With r²SCAN on r²SCAN+rVV10 geometries, we obtain for a Pca2_1 HfO2 (101) slab in vacuum (8 cation layers) (P ∥ c, 5 H2O(ads) per face, 36 Å² cell) (remark: the same calculation in r2SCAN+rVV10 missed its lab check; includes the effect of the field from its faces' net charge; it may have no barrier to the lower form; only metastable) an energy change from the bare film (per H2O taken up, negative if favorable) of -1.207 eV.
With r²SCAN+rVV10, we obtain for a free-standing (001) film of 4 cation layers cut from polar orthorhombic (Pca21) ZrO2 (polar axis c, with 2 H2O taken up on each face and 1 × (H⁺ taken off on the positive face and H⁺ added on the negative face) per 27 Å² cell) (remark: not checked against measurements; rough, as the bare film leaves this phase) an energy change from the bare film (per cell, taking up H2O, negative if favorable) of -6.394 eV.